a-Ta₂O₅ slab with 4.7 surface OH per nm², reaction O-H* + MoOCl4 → O-MoOCl3* + HCl, supercell area of 1.27 nm² | rev-vdW-DF2//r²SCAN+rVV10 (remark: r2SCAN+rVV10 missed its lab check on barriers; a lower path may exist; a proton moves first, over the path's highest saddle; one patch of a glass that a learned potential made; the slab has a lower form) | transition-state energy of a proton's move on adsorption (relative to the separated reactants): -1.07 eV